Formula, Case, Functional, Remark, Result
the gas-phase ion-pair formation e⁻ + W(CO)4(thf) → W(CO)3(thf)⁻ + CO⁺ + e⁻, thf: tetrahydrofuran, r2SCAN-D4//ωB97X-D3(BJ), not checked against measurements, minimum energy thermochemically required for the reaction at 0 K 14.94 eV
CH3C(O)CHC(CH2)O on the θ-CuAl2(101) surface terminated by Al and Cu, -, RPBE//rev-vdW-DF2, the same calculation in rev-vdW-DF2 missed its lab check, formation energy w.r.t. CH4(g) + H2O(g) + H2(g) 5.88 eV